Simulation summary

HSEsol gives chalcopyrite MgSnP2 a net moment of 0.00 μB/atom.

HSEsol predicts that AgIn3As2Te2 in P-4m2 has a net moment of 0.00 μB/atom.

r²SCAN predicts that MnFe4Ga in P3m1 has a net moment of 2.07 μB/atom.

HSE06 gives ordered Cd0.75Zn0.25Se in P-43m a net moment of 0.00 μB/atom.

r²SCAN predicts that Ag2Au3Zn3 in P4mm has a net moment of 0.00 μB/atom.

r2SCAN+U gives NiMn2Ti3(PO4)6 in R3 (remark: the magnetic order is undecided) a net moment of 0.33 μB/atom.

optB86b-vdW predicts that Tl2Zr(BO3)2 in R-3m has a net moment of 0.00 μB/atom.

r²SCAN gives Al2SiTe in I-42d a net moment of 0.00 μB/atom.